Calculated properties

When HgPbF$_6$ in R$\bar{3}$ is calculated with PET-MAD-S 1.6 (machine-learned potential) (remark: without LO-TO splitting), the top optical phonon is 520 cm⁻¹.

We ran evGW0@r2SCAN on chalcopyrite ZnSnAs2 in I-42d (-2.4% uniaxial strain along [001]) and found that its calculated band gap is 0.60 eV. Experimentally, unstrained ZnSnAs2 (I-42d) has a band gap of 0.7 eV.